Computed values

amorphous Zn2SiO4, reaction Si-O + NH3 → Si-NH2 + H-O of one molecule with one Si-O bond, at one 1.64 Å bond picked as typical, with the attacked Si bonded to 4 O, and the leaving O to 1 Si and 2 Zn at angles of 121° and 125° to the bond / r2SCAN+rVV10 (remark: not checked against measurements; a learned potential made the glass; other bonds change too; the search is unsure in glasses with a metal) / insertion energy of the intact molecule from the gas phase to a site beside the bond in the empty glass 0.81 eV
a-Si₂N₂O, reaction Si-N + HCl → Si-Cl + H-N of one molecule with one Si-N bond, for a single 1.73 Å bond selected for its low transition-state energy, attacked Si coordinated by 1 O and 3 N, leaving N by 3 Si at 93° and 156° to that bond / r2SCAN+rVV10 (remark: a learned potential made the glass; rough, as the saddle's unstable mode wasn't resolved; the attacked bond doesn't fully break; a higher saddle may lie on the way) / zero-point vibrational energy (ZPVE) correction to the saddle-point energy relative to the free molecule and the gas-free glass 0.08 eV
N on O's site near the interface of Al2O3 on GaN(0001), 1.1 Å into the amorphous Al2O3 from interface 1, the Ga face, (0001), of GaN against Al2O3, at a site bonded to 2 Al + 1 Ga / HSE (remark: one site in one model) / net spin polarization N↑ − N↓ in charge state 0 1 Bohr magnetons / shortest bond length of the N atom, to Al, charge state 0 1.887 angstrom / IAO charge of the N atom, charge state 0 -0.64 e / largest local magnetic moment by Hirshfeld analysis, on N, charge state 0 0.79 Bohr magnetons
amorphous In-Ga-Zn oxide (In:Ga:Zn = 3:1:2), H atom (neighbours Zn at 1.70 Å (which has 3 O), In at 1.91 Å (5 O), In at 2.18 Å (5 O); nearest O at 2.41 and 2.47 Å) at interstitial H (charge -1; as H on metal; nearest metals Zn at 1.7 Å, In at 1.9 Å, In at 2.2 Å, In at 2.8 Å and In at 3.2 Å) / LAK on r2SCAN geometries (remark: such values missed their lab check, which had only other elements; a learned potential made the glass; usually not the lowest form at this charge) / nuclear quadrupole coupling constant C_Q of ²H -0.039 MHz / ηQ 0.81